First-principles data

r2SCAN run on tetragonal manganese iron nitride MnFeN2 in P-4m2, tetragonal finished: net magnetic moment = 0.25 μB per atom
r2SCAN run on Mo2SiAs in P-6m2, (20-23) surface finished: surface energy = 2.19 J/m²
r2SCAN+rVV10 run on (10-10) trigonal GaZnCu2Si2P3S3 surface in P31, trigonal finished: surface energy = 0.90 J/m²
r2SCAN run on (019) orthorhombic SnBrF surface in Pnma, orthorhombic finished: surface energy = 0.09 J/m²